Simulation summary

alpha-quartz SiO2 (P3221), interstitial K, charge 0, spin 1/2, about C1 symmetry by PBEsol on HSE06 geometries (remark: this charge is never the stable one) → total potassium spin population 0.00 electrons, total oxygen spin population 0.44 electrons, total silicon spin population 0.56 electrons